First-principles data

Q: What does r2SCAN+rVV10 give for I₃P [R3, rhombohedral]?
A: The volume per atom is 39.5 Å3/atom.